Computed values

With r2SCAN+SOC, we obtain for S substituting for C (site 3 of 3) in Ti8C4O3 [C2/m] (1 in 8) a N(E) within ~0.4 eV of E_F of 0.449 states/eV per atom.
Calculations on a neutral C interstitial in Y2Co3Ge [R-3m] (24-atom cell) with DFT-HSE06 yield a spin polarisation near the Fermi level of 7.32 %, a total spin moment m_s of the cell of 14.91 μ_B and a maximum site-projected spin moment of 1.740 μ_B.
Calculations on Ru9Zn7Sb8 [Fm-3m] with OFR2 (remark: doubtful: it includes the strain energy of another functional's geometry) yield a ΔH_f of -0.19 eV/atom.
Calculations on a (100) surface slab of TiTaSi (roughly 11 angstroms thick, using the ordered phase's crystallographic axes, outermost titanium atoms replaced by niobium) with DFT-HSE06 yield a N(E) within ~0.2 eV of E_F of 0.517 states/eV per atom.
Calculations on Hf4Ni4Bi3Sb [Fmm2] with N12 (remark: doubtful: it includes the strain energy of another functional's geometry) yield a ΔH_f of -0.43 eV/atom.
With DFT-HSE06, we obtain for substitutional Pb on the vanadium site (Pb_V) in VCo3 [Pm-3m] (site fraction 1/8) an energy of substitution of 2.70 eV.
With optB86b-vdW, we obtain for a La2YRhPd2Sn3(010) slab [Amm2] (19.6 Å thick) an E_vac − E_F of 2.92 eV.
Calculations on O substituting for C (site 1 of 2) in Ti2CN [P-1] (1 in 6) with HSE12s yield a N(E) within ~0.4 eV of E_F of 0.279 states/eV per atom.
Calculations on an In4GaP4As(100) slab [I-4m2] (6.2 Å thick) with vdW-DF2 yield an E_vac − E_VBM of 5.29 eV.
With HISS, we obtain for HgZn4S3Te2 [Cm] a computed energy gap of 1.95 eV.
With DFT (LDA), we obtain for substitutional Li on the W site (LiW) in HfWSi [Pnma] (site fraction 1/8) a N(E) within ~0.4 eV of E_F of 0.377 states/eV per atom.
Calculations on the (0001) surface of NpCl3 [P63/m] (8.4 Å film) with HSEsol yield a magnetization M of 1.00 μ_B/atom.
With HSE12s, we obtain for a CaMgAuAl(100) slab [C2/m] (10.3 Å thick) an E_vac − E_F of 2.45 eV.
Calculations on Ni2InBi3 [P42/mcm] with DFT-PBEsol yield a N(E) within ~0.4 eV of E_F of 0.554 states/eV per atom, a VRH shear modulus G of 22.10 GPa, a Young's modulus (Voigt–Reuss–Hill average) of 60.93 GPa, a second-order elastic constant C11 of 155.8 GPa, a second-order elastic constant C12 of 47.37 GPa and a second-order elastic constant C13 of 46.38 GPa.
Calculations on the (101) surface of VPt [P4/mmm] (19.8 Å film) with TM yield a N(E) within ~0.2 eV of E_F of 0.866 states/eV per atom.
With HSEsol, we obtain for the (0001) surface of Rh2In3 [P-3m1] (16.4 Å film) a computed energy gap of 0.00 eV.